DFT results

[r2SCAN meta-GGA] Na3ScTi2Se6 [C2/m]: mean electron mass = 1.10 electron masses
[r2SCAN+rVV10] Mg2CdTe3 [Cc]: bulk over shear modulus = 3.01, longitudinal sound speed = 3.59 km/s, transverse sound speed = 1.72 km/s, mean sound speed = 1.94 km/s, Debye temperature = 178 K, minimum lattice thermal conductivity = 0.37 W/(m K)